First-principles data

Task: estimate the r2SCAN result for Pt8Sr2Ge [Amm2, orthorhombic].
Answer: average Bader charge of Sr 1.46 e, average Bader charge of Pt -0.44 e and average Bader charge of Ge 0.59 e